Hf(NH$_{2}$)(HF)F$_{2}$ on Hf/N-terminated HfN(100)
functional: rev-vdW-DF2
remark: some starts fell apart, so it may be short-lived
length of the Hf–N bond in the adsorbed state: 2.16 Å
length of the N–H bond in the adsorbed state: 1.03 Å